RuO2 in P42/mnm, interstitial Ar, under 1 bar of Ar, if no compound forms by r2SCAN+rVV10 on rescaled r2SCAN geometries (remark: not checked against measurements; run without spin, though r2SCAN would give the crystal moments; the small cell strains the interstitial, raising its energy) -> base-10 logarithm of the solid solubility of argon at 100 °C in atoms per matrix atom -123.5, base-10 logarithm of the solid solubility of argon at 400 °C in atoms per matrix atom -71.5, base-10 logarithm of the solid solubility of argon at 800 °C in atoms per matrix atom -47.4
W in Im-3m, No. 229, Ar bound to a monovacancy, p(Ar) = 1 bar, vacancies in thermal equilibrium, compound formation neglected by RPBE on rescaled r2SCAN geometries (remark: not checked against measurements) -> base-10 logarithm of the solid solubility of argon at 100 °C in atoms per matrix atom -138.7, base-10 logarithm of the solid solubility of argon at 400 °C in atoms per matrix atom -79.7, base-10 logarithm of the solid solubility of argon at 800 °C in atoms per matrix atom -52.2
TiAl in P4/mmm, No. 123, argon at an interstitial site (Ar_i), p(Ar) = 1 bar, compound formation neglected by PBEsol on rescaled r2SCAN geometries (remark: not checked against measurements; run without spin, though r2SCAN would give the crystal moments) -> base-10 logarithm of the solid solubility of argon at 100 °C in atoms per matrix atom -111.6, base-10 logarithm of the solid solubility of argon at 400 °C in atoms per matrix atom -65.0, base-10 logarithm of the solid solubility of argon at 800 °C in atoms per matrix atom -43.4